Simulation summary

When MnHfH6 (space group R-3m) is calculated with r²SCAN+rVV10, the cell volume per atom is 6.5 Å^3/atom. We ran SCAN on MgGa2Se4 (space group Fd-3m) (remark: doubtful) and found that its hole eff. mass (directional harmonic avg.) is 0.663 m0. We ran r²SCAN+SOC on BaMg₂Pb₃S₆ (space group C2/m) and found that its heat of formation is -1.16 eV/atom. We ran vdW-DF3-opt1 on TaPt₂Al (space group P4/mmm) and found that its heat of formation is -0.80 eV/atom.